Computed values

crystal  space group  system  functional  result  expt.
AgSn3  Pm-3m, no. 221  -  DFT (PBE)  crystallographic density Dx 7.566 g/cc; average nearest-neighbor distance ⟨dNN⟩ 3.302 Å; unit cell dimension a 4.670 Å; average distance from the Sn site to its 12 nearest neighbors 3.302 Å  -
HfGeSi2Se8  P3m1  -  r2SCAN meta-GGA  crystallographic density Dx 2.652 g/cc; average nearest-neighbor distance ⟨dNN⟩ 2.276 Å; unit cell dimension a 7.470 Å; length of lattice vector c 12.17 Å  -
Hf2NCl  P-6m2, no. 187  -  DFT (PBE)  crystallographic density Dx 11.40 g/cc; average nearest-neighbor distance ⟨dNN⟩ 2.422 Å; unit cell dimension a 3.097 Å; length of lattice vector c 7.124 Å; average distance from the Hf site to its 3 nearest neighbors 2.311 Å  -
NiSi  P63/mmc  -  DFT (PBE)  crystallographic density Dx 5.606 g/cc; average nearest-neighbor distance ⟨dNN⟩ 2.358 Å; unit cell dimension a 3.510 Å; length of lattice vector c 4.818 Å; minimum distance from Ni to any other atom 2.358 Å  NiSi (orthorhombic, Pnma): density 5.97 g/cm³ (calculated from X-ray lattice constants)
WP  P-6m2, no. 187  -  DFT (PBE)  crystallographic density Dx 12.17 g/cc; average nearest-neighbor distance ⟨dNN⟩ 2.468 Å; unit cell dimension a 3.246 Å; length of lattice vector c 3.213 Å; average distance from the W site to its 6 nearest neighbors 2.468 Å  WP (MnP-type, Pnma): density 12.3 g/cm³
chalcopyrite CdSiAs2  -  -  DFT (PBEsol)  crystallographic density Dx 5.072 g/cc; average nearest-neighbor distance ⟨dNN⟩ 2.434 Å; unit cell dimension a 5.884 Å; length of lattice vector c 10.98 Å; average distance from the Cd site to its 4 nearest neighbors 2.628 Å  density 5.12 g/cm³ (chalcopyrite, X-ray density, X-ray diffraction), a = 5.884, c = 10.882 Å (chalcopyrite, 298 K)
WAs  I41md  -  DFT-LDA  crystallographic density Dx 13.57 g/cc; average nearest-neighbor distance ⟨dNN⟩ 2.534 Å; unit cell dimension a 3.330 Å; length of lattice vector c 11.42 Å; average distance from the W site to its 6 nearest neighbors 2.536 Å  -
PbSi3C4  R3m  -  DFT (PBEsol)  crystallographic density Dx 5.721 g/cc; average nearest-neighbor distance ⟨dNN⟩ 1.868 Å; unit cell dimension a 2.908 Å; length of lattice vector c 40.37 Å; average distance from the Pb site to its 4 nearest neighbors 2.526 Å  -
CaCu5-type YNi5  -  -  DFT (PBEsol)  crystallographic density Dx 8.127 g/cc; average nearest-neighbor distance ⟨dNN⟩ 2.458 Å; unit cell dimension a 4.809 Å; length of lattice vector c 3.902 Å; mean first-shell distance at the Ni site 2.398 Å  density 7.76 g/cm³ (CaCu5 type, X-ray density from lattice constants), a = 4.893, c = 3.975 Å (hexagonal)
SiC  P3m1, no. 156  -  DFT (PBE)  crystallographic density Dx 3.117 g/cc; average nearest-neighbor distance ⟨dNN⟩ 1.797 Å; unit cell dimension a 2.798 Å; length of lattice vector c 9.450 Å; average distance from the C site to its 4 nearest neighbors 1.768 Å  SiC (alpha, wurtzite, P63mc): density 3.21 g/cm³ (300 K)
ZrVC2  R-3m, no. 166  -  DFT (PBE)  crystallographic density Dx 6.308 g/cc; average nearest-neighbor distance ⟨dNN⟩ 2.185 Å; unit cell dimension a 3.145 Å; length of lattice vector c 15.33 Å; average distance from the Zr site to its 6 nearest neighbors 2.296 Å  -
HgZnSiS4  I-4, no. 82  -  DFT (PBE)  crystallographic density Dx 4.284 g/cc; average nearest-neighbor distance ⟨dNN⟩ 2.242 Å; unit cell dimension a 5.769 Å; length of lattice vector c 9.838 Å; average distance from the S site to its 3 nearest neighbors 2.366 Å  -
SrAl2SnO6  R32  -  DFT (PBE)  crystallographic density Dx 5.493 g/cc; average nearest-neighbor distance ⟨dNN⟩ 1.983 Å; unit cell dimension a 5.317 Å; length of lattice vector c 13.20 Å; average distance from the Al site to its 3 nearest neighbors 1.855 Å  -
Pb2Ge5C  P3m1, no. 156  -  DFT (PBEsol)  crystallographic density Dx 6.870 g/cc; average nearest-neighbor distance ⟨dNN⟩ 2.422 Å; unit cell dimension a 3.999 Å; length of lattice vector c 13.78 Å; mean first-shell distance at the Pb site 2.616 Å  -
L12 Pt3Ga  Pm-3m, no. 221  uniaxial strain ∥ [001]: +4.5%  DFT (PBE)  crystallographic density Dx 17.52 g/cc; average nearest-neighbor distance ⟨dNN⟩ 2.746 Å; minimum first-shell distance around Ga 2.746 Å; longest Ga bond length in the first coordination shell 2.829 Å; mean transverse strain ε_trans -1.420 %  -
CrTiCO  Cm, no. 8  -  DFT (PBEsol)  crystallographic density Dx 5.689 g/cc; average nearest-neighbor distance ⟨dNN⟩ 2.002 Å; unit cell dimension a 5.152 Å; lattice constant b 2.862 Å; length of lattice vector c 5.592 Å; conventional unit cell angle β 115.1 deg  -